DFT results

According to DFT-PBEsol, diffusion of the substitutional Sn–Ni-vacancy pair along the Σ3 (112)[1-10] STGB of CsCl-type NiAl (remark: not checked against measurements) has a segregation energy from the same defect in bulk NiAl (negative if bound) of -1.31 eV.
According to RPBE, diffusion of the interstitial H along the coincidence interface of NiAl(110) with Ta-terminated WC-type TaN(0001) (matched at 13:20 surface cells, rotated by 16.1°, TaN strained by 1.5% and -0.6%) (remark: the same calculation in r2SCAN missed its lab check; an idealized interface) has a segregation energy from the same defect in bulk NiAl (negative if bound) of -0.83 eV.